RPBE predicts that F(ads) on bare Mo(110), atomic adsorption (0.89 adsorbates per nm²) has a shortest F_ads–Mo_surf bond distance of 2.15 Å.

rev-vdW-DF2 gives Mo(HF)(NH)F5 on β-Mo2N(001) with both Mo and N atoms in the terminating layer (remark: a bond is so stretched that an adsorbate may be little more than its pieces; some starts fell apart, so it may be short-lived) a smallest bond length between F of the adsorbate and Mo of the surface of 2.05 Å, a smallest bond length between N of the adsorbate and Mo of the surface of 2.04 Å, a maximum Mo-F bond length within the adsorbate of 2.16 Å and a d_Mo–N of the adsorbed species of 1.89 Å.

rev-vdW-DF2 gives atomic F adsorbed on Mo/Si-terminated tetragonal MoSi2(110) a smallest bond length between F of the adsorbate and Mo of the surface of 1.93 Å.